Computed values

## N on O's site near the interface of amorphous SiO2 on amorphous InGaZnO4, 2.5 Å into the amorphous InGaZnO4 from interface 1, at a site bonded to 1 Ga + 1 In + 1 Zn
TASK results
remark: one site in one model; a metastable level in HSE06; a nearby site is lower; a lower state of another sort isn't counted; includes a wider rearrangement of the stack; not converged with the cell's size; an unsure charge correction; its depth differs with its charge; the same calculation in HSE06 missed its lab check
ε(+5/+4) − E_VBM, a-InGaZnO4: 1.23 eV

## O vacancy whose neighbors include 2 N in place of 2 O, near the interface of a-Al2O3 on a-InGaZnO4, 5.1 Å from interface 1 on the amorphous Al2O3 side
HSE06 hybrid DFT results
remark: one site in one model; a metastable level; the glass itself may hold the carrier; includes a wider rearrangement of the stack; this method missed its lab check
ε(+4/+3) − E_VBM, a-InGaZnO4: 0.48 eV

## Ga_Hf near the a-HfO2/a-InGaZnO4 interface, site in the amorphous HfO2 film, 5.9 Å off interface 2, CN = 7 (O)
r2SCAN meta-GGA results
remark: one site in one model; a metastable level in HSE06; the glass itself may hold the carrier; involves a charge at which the stack's own anions bond to each other; the same calculation in HSE06 missed its lab check
ε(+1/0) − E_VBM, a-InGaZnO4: 0.91 eV